{"compound": "triclinic Fe₃NiLa₄O₁₂", "space_group": "P-1", "method": "r2SCAN+U", "magnetic moment [μB/atom]": 0.30}
{"compound": "trigonal Au₆CuCa₂", "space_group": "P-3m1", "method": "r2SCAN", "nearest neighbours (Cu–Au) [Å]": 2.58, "nearest neighbours (Ca–Au) [Å]": 3.08}
{"compound": "monoclinic NaInSe₂O₈", "space_group": "C2/m", "method": "r2SCAN", "quadrupole coupling size (In) [MHz]": 48.8, "highest NQR line (In) [MHz]": 8.13, "field gradient Vzz (Se) [×10²¹ V/m²]": -6.29, "field gradient's asymmetry (Se)": 0.27}
{"compound": "rhombohedral AgPt₃Mg₄", "space_group": "R-3m", "method": "r2SCAN", "nearest neighbours (Mg–Pt) [Å]": 2.70, "nearest neighbours (Mg–Ag) [Å]": 2.77}
{"compound": "K3MoO(SH)S3", "space_group": "Pmn21", "method": "r2SCAN+rVV10 shifted to the HSE06 gap", "refractive index at long wavelengths": 2.07, "electronic permittivity": 4.28, "refractive index at 589 nm": 2.22, "birefringence at long wavelengths": 0.153, "birefringence at 589 nm": 0.236, "Abbe number": 7.5}
{"compound": "orthorhombic SnAg₆Sb", "space_group": "Pmm2", "method": "r2SCAN", "absorption of a small sphere in water (400 to 700 nm) [μm²/μm³]": 13, "absorption of a small sphere in water (700 to 1350 nm) [μm²/μm³]": 4.7}
{"compound": "monoclinic MoFeLaCaO₆", "space_group": "Pc", "method": "r2SCAN+U", "volume [Å³/atom]": 12.2}
{"compound": "rhombohedral PbInRh₃S₂", "space_group": "R-3m", "method": "r2SCAN", "reflectance (450 nm) [%]": 37, "reflectance (550 nm) [%]": 45, "reflectance (633 nm) [%]": 56, "reflectance (650 nm) [%]": 58}
{"compound": "Bi4Ti3O12", "space_group": "Cc", "method": "r2SCAN", "electrons per atom (filled shells, O 2p)": 4.9, "band centre from the valence band top (filled shells, O 2p) [eV]": -2.58}
{"compound": "tetragonal GaZn₃Ti₁₂", "space_group": "P4/mmm", "method": "r2SCAN", "volume [Å³/atom]": 16.1}
{"compound": "Y8Sn3SbTe4", "space_group": "R-3m", "method": "r2SCAN+rVV10", "interband ε2 (0.5 eV)": 1.7, "interband ε2 (0.75 eV)": 4.7, "interband ε2 (1 eV)": 8.3, "interband ε2 (1.25 eV)": 12, "interband ε2 (1.5 eV)": 13, "interband ε2 (2 eV)": 11}
{"compound": "telluronevskite (Bi₃TeSe₂)", "method": "r2SCAN+rVV10", "remark": "metallic, and in good metals electrons carry most of the heat", "bulk over shear modulus": 1.82, "longitudinal sound speed [km/s]": 2.78, "transverse sound speed [km/s]": 1.56, "mean sound speed [km/s]": 1.74, "Debye temperature [K]": 164, "minimum lattice thermal conductivity [W/(m K)]": 0.33}
{"compound": "monoclinic FeZnRb₂Cs₄O₅", "space_group": "Cm", "method": "r2SCAN+U shifted to the HSE06 gap", "computed onset above band gap [eV]": 0.22, "onset of direct absorption at 10 per μm [eV]": 3.56, "direct absorption at 589 nm [per μm]": 0.00, "efficiency of an ideal solar cell 0.5 μm thick by direct absorption [%]": 8.6}
{"compound": "tetragonal BiSn₄Pd₃Ba₂", "space_group": "P-4m2", "method": "r2SCAN", "density [g/cm³]": 8.03}
{"compound": "tetragonal Ga₃ZnIr₄Sr₂", "space_group": "P-4m2", "system": "193Ir Mössbauer spectrum", "method": "r2SCAN", "mean isomer shift against Ir metal [mm/s]": 0.40}
{"compound": "triclinic ScKHBP₂O₉", "space_group": "P-1", "method": "r2SCAN", "elastic constant (C11) [GPa]": 118, "elastic constant (C12) [GPa]": 33.7, "elastic constant (C13) [GPa]": 37.4, "elastic constant (C22) [GPa]": 79.8, "elastic constant (C23) [GPa]": 56.8, "elastic constant (C33) [GPa]": 102}
{"compound": "orthorhombic InPd₃Mn₂", "space_group": "Cmmm", "method": "r2SCAN", "nearest neighbours (Mn–Pd) [Å]": 2.69, "nearest neighbours (Pd–In) [Å]": 2.76}
{"compound": "tetragonal Ni₉V₂Ge", "space_group": "P4/mmm", "method": "r2SCAN", "mean Bader charge (V) [e]": 1.15, "mean Bader charge (Ni) [e]": -0.27, "mean Bader charge (Ge) [e]": 0.14}
{"compound": "monoclinic Rh₆B₂P", "space_group": "C2/m", "method": "r2SCAN", "mean Bader charge (Rh) [e]": -0.10, "mean Bader charge (B) [e]": 0.19, "mean Bader charge (P) [e]": 0.24}
{"compound": "trigonal NpAg₂K₃Cl₉", "space_group": "P-3m1", "method": "r2SCAN+U", "electrons per atom (filled shells, K 3p)": 6.0, "band centre from the valence band top (filled shells, K 3p) [eV]": -13.52, "electrons per atom (filled shells, Ag 4d)": 9.9, "band centre from the valence band top (filled shells, Ag 4d) [eV]": -2.23, "electrons per atom (filled shells, Np 6d)": 2.1, "electrons per atom (filled shells, Np 5f)": 3.8}
{"compound": "trigonal RuBiCaO₆", "space_group": "P-31c", "method": "r2SCAN", "mean Bader basin volume (Ca) [Å³]": 12.4, "mean Bader basin volume (Bi) [Å³]": 13.4, "mean Bader basin volume (Ru) [Å³]": 9.8, "mean Bader basin volume (O) [Å³]": 14.6}
{"compound": "orthorhombic La₃SiTe₂", "space_group": "Immm", "method": "r2SCAN+rVV10", "remark": "metallic, and in good metals electrons carry most of the heat", "bulk over shear modulus": 1.78, "longitudinal sound speed [km/s]": 4.20, "transverse sound speed [km/s]": 2.38, "mean sound speed [km/s]": 2.65, "Debye temperature [K]": 246, "minimum lattice thermal conductivity [W/(m K)]": 0.49}
{"compound": "triclinic Mo₅VCu₆AgO₂₄", "space_group": "P1", "method": "HSE06", "computed band gap [eV]": 2.42}
{"compound": "tetragonal AcAg₂NaF₈", "space_group": "I422", "method": "HSE06", "sizes of the largest moments within atomic spheres (Ag) [μB]": 0.62}
{"compound": "trigonal RhBiGeO₆", "space_group": "P-31c", "method": "r2SCAN", "electrons per atom (filled shells, Ge 4s)": 0.6, "band centre from the Fermi level (filled shells, Ge 4s) [eV]": -7.85, "electrons per atom (filled shells, Ge 4p)": 0.9, "band centre from the Fermi level (filled shells, Ge 4p) [eV]": -5.33, "electrons per atom (filled shells, O 2p)": 4.9, "band centre from the Fermi level (filled shells, O 2p) [eV]": -3.58}
{"compound": "triclinic C₃₅H₂₄N₂O₁₄Rh₂", "space_group": "P-1", "method": "r2SCAN+rVV10", "nearest neighbours (H–C) [Å]": 1.08, "nearest neighbours (C–O) [Å]": 1.16, "nearest neighbours (N–C) [Å]": 1.34, "nearest neighbours (C–C) [Å]": 1.38, "nearest neighbours (Rh–O) [Å]": 2.03}
{"compound": "monoclinic PuSrK₂O₄", "space_group": "P2/m", "method": "r2SCAN", "electron density of states mass [m_e]": 5.3, "effective density of conduction states at 300 K [per cm³]": 3e+20, "distance to the next conduction band of its spin [eV]": 0.02, "hole mass [m_e]": 20, "hole density of states mass [m_e]": 12, "effective density of valence states at 300 K [per cm³]": 1.1e+21}
{"compound": "orthorhombic Ga₃ZnSc₄", "space_group": "Pmm2", "method": "r2SCAN", "plasma frequency [eV]": 3.64, "rms Fermi velocity [×10⁵ m/s]": 3.91, "resistivity times mean free path [×10⁻¹⁶ Ω m²]": 15.5, "lowest plasma frequency [eV]": 2.40, "highest plasma frequency [eV]": 4.92, "resistivity times mean free path along best axis [×10⁻¹⁶ Ω m²]": 9.13}
{"compound": "orthorhombic Ru₅V₃", "space_group": "Cmmm", "method": "r2SCAN", "mean interband ε2 from 800 to 2500 nm": 64}
{"compound": "Ca3BN3", "space_group": "P63/m", "method": "r2SCAN shifted to the HSE06 gap", "refractive index at long wavelengths": 2.27, "electronic permittivity": 5.13, "refractive index at 589 nm": 2.44, "birefringence at long wavelengths": 0.346, "birefringence at 589 nm": 0.496, "onset of direct absorption at 1 per μm [eV]": 2.56}
{"compound": "Pt6GaBi", "space_group": "P4/mmm", "method": "r2SCAN", "formation energy [eV/atom]": -0.24}
{"compound": "NbAuZnGa", "space_group": "Pmmm", "method": "r2SCAN", "states at the Fermi level [per eV per atom]": 0.36}